Calculated properties

Within MACE-MPA-0+D3(BJ) (machine-learned potential), Cl3I3InSb (No. 143) is found to have a min. optical phonon freq. at Γ (imag. as negative) of 39.98 cm⁻¹.

Within DFT (r2SCAN), TaW (No. 65) is found to have a min. optical phonon freq. at Γ (imag. as negative) of 144.9 cm⁻¹.

Cu2H2OS (No. 6) (-1.6% (001) biaxial strain) was studied in MACE-MPA-0 (machine-learned potential), where its min. optical phonon freq. at Γ (imag. as negative) equals 80.11 cm⁻¹.

lanthanum lutetium oxide (LaLuO3) (No. 167) was studied in SevenNet-0+D3(BJ) (machine-learned potential), where its min. optical phonon freq. at Γ (imag. as negative) equals -114.1 cm⁻¹.

Within PET-OMAD-S (machine-learned potential), a freestanding sheet of GaInSTe2 is found to have a min. optical phonon freq. at Γ (imag. as negative) of 25.47 cm⁻¹.

Within DFT (PBE), FeSeTe (No. 31) (-0.75% axial strain in the [010] direction) is found to have a min. optical phonon freq. at Γ (imag. as negative) of 122.0 cm⁻¹.

fluorite-type platinum dialuminide was studied in EAM (force field), where its min. optical phonon freq. at Γ (imag. as negative) equals 214.8 cm⁻¹.

Within GFN1-xTB (tight binding), B20 CoSi (P213) (+2% uniaxial strain along [001]) is found to have a min. optical phonon freq. at Γ (imag. as negative) of 157.8 cm⁻¹.